Simulation summary

With DFT (r2SCAN), we obtain for CaIr2Si2 in I4/mmm a formation energy per atom of -1.0 eV atom⁻¹.